Computed values

At the r²SCAN level, the (100) surface of MgB4 in Pnma (ending in MgB over 2 B, from the bulk band edges) shows a valence band maximum below the vacuum level of 2.75 eV. According to r²SCAN, the (112) surface of gallium orthovanadate (GaVO4) in I-4 (O-terminated, with GaV beneath, from the bulk band edges) has a valence band maximum below the vacuum level of 9.13 eV. At the r²SCAN level, the (010) surface of praseodymium metaborate (PrB3O6) in C2/c (terminated by 2 B, with 2 O beneath, from the bulk band edges) (remark: 4f levels left out) shows a valence band maximum below the vacuum level of 7.48 eV. At the r2SCAN+rVV10 level, AgZn2InTe4(110) surface in I-42m (Zn2Te2-terminated, with AgInTe2 beneath, from the bulk band edges) shows a valence band maximum below the vacuum level of 5.35 eV. At the HSE level, the (100) surface of dibarium silicide (Ba2Si) in Pnma (Ba-terminated, with Ba beneath, from the bulk band edges) shows a valence band maximum below the vacuum level of 1.84 eV. According to r²SCAN, CuGa3As2Se2(001) surface in P-4m2 (terminated by a half layer of Cu, with Se beneath, from the bulk band edges) has a valence band maximum below the vacuum level of 4.77 eV. According to r2SCAN+rVV10, the (21-34) surface of SrCaSeS in R3m (ending in SrCaSeS over SrCaSeS, from the bulk band edges) has a valence band maximum below the vacuum level of 4.83 eV. At the HSE level, Ba3Sc2O6(001) surface in I4/mmm (O-terminated, with Ba beneath, from the bulk band edges) shows a valence band maximum below the vacuum level of 4.74 eV. At the r²SCAN level, Be4TeO7(110) surface in F-43m (terminated by a half layer of Be2O4, with Be2TeO3 beneath, from the bulk band edges) shows a valence band maximum below the vacuum level of 8.56 eV. At the r²SCAN level, scheelite-type bismuth orthoarsenate(101) surface (Bi-terminated, with O beneath, from the bulk band edges) shows a valence band maximum below the vacuum level of 6.54 eV. According to r2SCAN+U, Ba3Zr2MoO9(100) surface in C2/m (terminated by a half layer of O, with BaZrO beneath, from the bulk band edges) has a valence band maximum below the vacuum level of 4.88 eV. According to HSE, the (010) surface of HgCdS2 in Pna21 (ending in HgCdS2 over HgCdS2, from the bulk band edges) has a valence band maximum below the vacuum level of 6.23 eV. According to r²SCAN, titanite-type CaGe2O5(110) surface in C2/c (O-terminated, with CaGeO beneath, from the bulk band edges) has a valence band maximum below the vacuum level of 7.79 eV. At the r2SCAN+rVV10 level, BaAg2SiSe4(001) surface in I-42m (terminated by a half layer of Ag, with 2 Se beneath, from the bulk band edges) shows a valence band maximum below the vacuum level of 4.71 eV. According to r²SCAN, LaSi2P6(010) surface in Cmc21 (terminated by 3 P, with LaP3 beneath, from the bulk band edges) has a valence band maximum below the vacuum level of 5.09 eV. At the HSE level, the (001) surface of magnesium tetraphosphide (MgP4) in P21/c (terminated by a half layer of Mg, with P beneath, from the bulk band edges) shows a valence band maximum below the vacuum level of 4.95 eV.